Simulation summary

Nb2B3 (010) grown on BaSnF6 (11-20)
functional: r2SCAN+rVV10
d_min (film–substrate): 1.99 angstrom
interface dipole (ID): -0.121 eV

Ag3Sn (001) grown on TeO3 (10-11)
functional: r2SCAN+rVV10
d_min (film–substrate): 1.97 angstrom
interface dipole (ID): -1.66 eV